Formula, Symmetry, Theory, Result
Zr2Cu2Ga3, Cmcm, r2SCAN, shear modulus of elasticity 77 GPa; modulus of elasticity 192 GPa
ErPtAs, P63/mmc, r2SCAN, ΔHf -1.37 eV per atom
Cd5Se4S, P3m1, r2SCAN, bulk modulus B0 53 GPa
LiGdZn2Ge2, P63/mmc, r2SCAN, shear modulus of elasticity 46 GPa; modulus of elasticity 114 GPa